Calculated properties

Within r²SCAN, Mg14CuSb (P-6m2) is found to have a nearest neighbours (Mg–Cu) of 3.01 Å, a nearest neighbours (Mg–Mg) of 3.04 Å and a nearest neighbours (Mg–Sb) of 3.13 Å.
SrScZrPt2 (I-4m2) was studied in r²SCAN, where its states at Fermi level with spin-orbit coupling equals 0.88 per eV per atom.
Na6CoCl8 (R-3m) was studied in r2SCAN+U, where its net moment equals 0.00 μB/atom.
PdPt2Cu2 (Cmmm) was studied in r²SCAN, where its quadrupole coupling size (Cu) equals 7.91 MHz and its highest NQR line (Cu) equals 4.03 MHz.
Within r2SCAN+U shifted to the HSE06 gap, LiMnCrO4 (Imma) is found to have a refractive index at 589 nm (along a) of 2.35, a refractive index at 589 nm (along b) of 2.25 and a refractive index at 589 nm (along c) of 2.36.
Sr2MgPt4Al3 (P-4m2) was studied in r²SCAN, where its width of hyperbolic range equals 0.00 eV and its mean interband ε2 from 800 to 2500 nm equals 39.
Cd2InPaO6 (R3) was studied in r2SCAN shifted to the HSE06 gap, where its onset of direct absorption at 1 per μm equals 4.52 eV, its computed onset above band gap equals 0.98 eV, its onset of direct absorption at 10 per μm equals 4.97 eV, its direct absorption at 589 nm equals 0.00 per μm and its efficiency of an ideal solar cell 0.5 μm thick by direct absorption equals 0.0 %.
PrCo3Ga2 (P6/mmm) was studied in r²SCAN (remark: metallic, and in good metals electrons carry most of the heat), where its bulk over shear modulus equals 2.55, its longitudinal sound speed equals 4.70 km/s, its transverse sound speed equals 2.39 km/s, its mean sound speed equals 2.67 km/s, its Debye temperature equals 319 K and its minimum lattice thermal conductivity equals 0.85 W/(m K).